Calculated properties

compound	case	functional	remark	result
low-cristobalite SiO2(101) carrying 4.9 single (Q³) SiOH groups per 100 Å²	reaction O-SiH(OH)2* + H2O → O-Si(OH)3* + H2 (co-reactant's ligand exchange; following O-H* + SiH(NMe2)3 → O-SiH(NMe2)2* + HNMe2 and then O-SiH(NMe2)2* + H2O → O-SiH(NMe2)(OH)* + HNMe2 and then O-SiH(NMe2)(OH)* + H2O → O-SiH(OH)2* + HNMe2; the grafted Si is bonded to one O of the surface), simulation box cross-sectional area: 1.63 nm2	HSE06-D3(BJ)//r²SCAN+rVV10 with a ωB97M-V cluster correction	r2SCAN+rVV10 missed its lab check on barriers; a higher saddle may lie on the way	barrier height ΔE‡ referenced to the adsorbed reactant state 2.04 eV; saddle-point energy relative to the reactant asymptote 1.30 eV; E(TS) − E(adsorbed products) 2.25 eV
Ge(111) with a monolayer of H (one on each outermost Ge atom)	etch step (*Ge)SiH3 + HF(g) + H2O(g) → *GeH + H2O(g) + SiH3F(g) (HF breaking the last Si-Ge back bond, with H2O as the proton's relay), simulation box with 1.25 nm² in-plane area	HSE06-D3(BJ)//r²SCAN+rVV10 with a CCSD(T) cluster correction	r2SCAN+rVV10 missed its lab check on barriers	ΔE‡ relative to the adsorbed reactants 1.20 eV; saddle-point energy relative to the separated-reactant asymptote 0.61 eV; E(TS) − E(adsorbed products) 1.84 eV